DFT results

We ran PBEsol on a neutral C vacancy (site 2 of 6) in TiSi2C3 (space group Cm) (48-atom cell) and found that its total spin magnetic moment of the cell is 1.997 μB and its maximum spin magnetic moment on a single atom is 0.359 μB.

When a neutral missing F atom (site 2 of 2) in AgBa2CuF2Te2 (space group No. 115) (32 atoms per supercell) is calculated with r²SCAN+rVV10, the total spin magnetic moment of the cell is 1 μB and the maximum spin magnetic moment on a single atom is 0.036 μB.

When a neutral missing Cd atom (site 4 of 5) in Cd5S3Se3Zn (space group No. 8) (24 atoms per supercell) is calculated with r²SCAN+rVV10 (remark: doubtful: the moment doesn't fit the electron count, so bands are partly filled on this k-mesh), the total spin magnetic moment of the cell is 1.571 μB and the maximum spin magnetic moment on a single atom is 0.251 μB.

We ran r2SCAN on Na substituting for Ca in CaF2 (space group Pnma) (1 in 8) and found that its total spin magnetic moment of the cell is 1 μB and its maximum spin magnetic moment on a single atom is 0.229 μB.

When Sn-site Ir in O4SnSr2 (space group No. 138) (site fraction 1/4) is calculated with r²SCAN+rVV10, the total spin magnetic moment of the cell is 1 μB and the maximum spin magnetic moment on a single atom is 0.538 μB.

We ran SCAN on Bi-site Te (site 1 of 2) in Bi2NaO6Sc (space group No. 146) (dopant: Te, 25%) (remark: doubtful) and found that its total spin magnetic moment of the cell is 1 μB and its maximum spin magnetic moment on a single atom is 0.199 μB.

When a neutral Se vacancy (site 3 of 4) in RbCrSnSe4 (space group Pm) (28-atom cell) is calculated with TASK, the total spin magnetic moment of the cell is 12 μB and the maximum spin magnetic moment on a single atom is 3.572 μB.

We ran r2SCAN on Au substituting for Zr in Ruddlesden-Popper Ba2ZrO4 (space group I4/mmm) (1 in 5) and found that its total spin magnetic moment of the cell is 1 μB and its maximum spin magnetic moment on a single atom is 0.420 μB.

When Zn-site Pd in kesterite-type Cu2S4SnZn (site fraction 1/4) is calculated with r²SCAN+rVV10 (remark: doubtful: the moment doesn't fit the electron count, so bands are partly filled on this k-mesh), the total spin magnetic moment of the cell is 0.593 μB and the maximum spin magnetic moment on a single atom is 0.185 μB.

When Al-site Si in AlGeO5Y (space group No. 55) (site fraction 1/4) is calculated with r²SCAN+D3(BJ), the total spin magnetic moment of the cell is 0.944 μB and the maximum spin magnetic moment on a single atom is 0.077 μB.

We ran rMS-RPBEl on neutral antisite Te on the Pd sublattice (site 3 of 5) in CrPd14Te (space group No. 123) (32 atoms per supercell) (remark: doubtful) and found that its total spin magnetic moment of the cell is 6.246 μB.

When Zn-site Mn (site 3 of 4) in MgO3Zn2 (space group No. 38) (site fraction 1/8) is calculated with rVV10, the total spin magnetic moment of the cell is 4.938 μB and the maximum spin magnetic moment on a single atom is 4.069 μB.

We ran r²SCAN0 on a neutral missing P atom (site 1 of 4) in AsIn6NP4 (space group No. 156) (36 atoms per supercell) (remark: doubtful) and found that its total spin magnetic moment of the cell is 0.500 μB and its maximum spin magnetic moment on a single atom is 0.067 μB.

We ran HSE03 on Pt-site Al in L12-ordered CrPt3 (site fraction 1/24) (remark: doubtful) and found that its total spin magnetic moment of the cell is 25.84 μB.

When B-site Au (site 1 of 2) in BN (space group No. 187) (dopant: Au, 5.56%) is calculated with rVV10, the total spin magnetic moment of the cell is 2 μB and the maximum spin magnetic moment on a single atom is 0.393 μB.

We ran LDA on a neutral missing Nb atom in Br3NbO (space group No. 113) (40 atoms per supercell) and found that its total spin magnetic moment of the cell is 1.001 μB and its maximum spin magnetic moment on a single atom is 0.334 μB.

We ran r²SCAN+rVV10 on Ga-site Mn in cubic GaN (site fraction 1/16) and found that its total spin magnetic moment of the cell is 4 μB and its maximum spin magnetic moment on a single atom is 3.457 μB.

We ran PBEsol on Ga-site Cd in GaO6Sc3 (space group No. 36) (site fraction 1/4) (remark: doubtful) and found that its total spin magnetic moment of the cell is 0.319 μB and its maximum spin magnetic moment on a single atom is 0.069 μB.

When a neutral missing Pb atom (site 1 of 2) in NaO6Pb2Sc (space group No. 146) (30 atoms per supercell) is calculated with r2SCAN, the total spin magnetic moment of the cell is 4 μB and the maximum spin magnetic moment on a single atom is 0.999 μB.

We ran r²SCAN+rVV10 on Bi-site Sn in double perovskite Bi2MnNiO6 (space group No. 14) (site fraction 1/8) and found that its total spin magnetic moment of the cell is 21 μB and its maximum spin magnetic moment on a single atom is 3.428 μB.

We ran r²SCAN+rVV10 on Sn substituting for Se in wurtzite ZnSe (space group P63mc) (1 in 18) and found that its total spin magnetic moment of the cell is 2 μB and its maximum spin magnetic moment on a single atom is 0.357 μB.

When neutral antisite Cd on the Ni sublattice in CdF6Ni (space group No. 148) (32 atoms per supercell) is calculated with EV93, the total spin magnetic moment of the cell is 2.003 μB and the maximum spin magnetic moment on a single atom is 0.297 μB.

We ran r²SCAN+D3(BJ)-ATM on O-site N (next to 1 Hf and 2 Zr) in HfO8TiZr2 (space group No. 12) (site fraction 1/24) and found that its total spin magnetic moment of the cell is 1 μB and its maximum spin magnetic moment on a single atom is 0.679 μB.

When O-site F (next to 1 Nb) in Mg3Nb2O8 (space group No. 12) (site fraction 1/16) is calculated with PBEsol, the total spin magnetic moment of the cell is 1 μB.